DFT results

When Zn$_2$Be$_{11}$S$_{12}$ in I$\bar{4}$m2 is calculated with r²SCAN, the E$_f$ is -1.10 eV per atom.
When SnGeTeSe in Pmn21 is calculated with HSE06, the computed E$_{gap}$ is 0.85 eV.
We ran r2SCAN, from the Fermi surface on CaLuHf$_2$N$_4$ in Imma and found that its direction-averaged plasma frequency is 4.98 eV.
We ran r²SCAN on KNaMgBr$_2$Cl$_2$ in Pnma and found that its computed smallest direct gap is 5.30 eV.
When MgIn$_3$SnP$_5$ in P2$_1$ is calculated with r2SCAN+rVV10, the E$_f$ is -0.37 eV per atom.
When KSbO3 in R-3 (temperature: 300) is calculated with Boltzmann equation in PET-MAD, on a structure that the potential relaxed and DFT didn't, the direction-averaged lattice thermal conductivity at room temperature from the phonon BTE with a machine-learning interatomic potential is 6.08 W/(m·K), the largest eigenvalue of the κ$_l$ tensor at room temperature (MLIP + BTE) is 7.54 W/(m·K), the MLIP-BTE phonon thermal conductivity at room temperature, minimised over all directions is 3.16 W/(m·K), the κ$_L$ anisotropy (max/min) at room temperature from the phonon BTE with an ML potential is 2.38, the directionally averaged lattice thermal conductivity κ$_L$ of the isotopically pure crystal at room temperature from the phonon BTE with an ML potential is 6.11 W/(m·K) and the avg. phonon linewidth/frequency (300 K, BTE, ML potential) is 1.67 %.
We ran r2SCAN+rVV10 on Li$_2$BeSnTe$_4$ in I$\bar{4}$2m and found that its net magnetic moment μ is 0.00 Bohr magnetons per atom.
We ran PBEsol on LaMg$_2$TaN$_4$ in P3$_1$21 and found that its mass density is 6.07 g/cc and its signed distance to the hull of all other phases (positive above) is 76 meV per atom.
When sodium orthotantalate in C2/c is calculated with r2SCAN+rVV10, the E$_f$ is -2.55 eV per atom.
When the (031) surface of Sn3SeS2 in Pnma is calculated with r2SCAN+rVV10, the surface energy per unit area is 0.39 J/m2.
We ran HSEsol on LaAlN$_2$ in P3$_1$21 and found that its net magnetic moment μ is 0.00 Bohr magnetons per atom.
When KAs8O12(AsF6) in Pmmm is calculated with HSE06, the computed E$_{gap}$ is 5.31 eV.
When Ta$_2$OsC$_3$ in P$\bar{6}$2m is calculated with r²SCAN, the mass density is 13.99 g/cc, the signed distance to the hull of all other phases (positive above) is 376 meV per atom, the crystal binding energy relative to isolated atoms is 7.90 eV per atom and the total DOS at the Fermi energy is 0.16 per eV per atom.
We ran HSE06 on Pb$_2$Cd$_3$O$_7$ in Cmc2$_1$ and found that its computed smallest direct gap is 0.74 eV.
In the lab, BaWO4 (I41/a) shows a density of 6.35 g/cm³ (tetragonal). When tetragonal barium tungstate is calculated with r2SCAN+U, the mass density is 6.33 g/cc and the signed distance to the hull of all other phases (positive above) is -86 meV per atom.
We ran rev-vdW-DF2 on PbBiAsF$_2$ in R3m and found that its net magnetic moment μ is 0.00 Bohr magnetons per atom.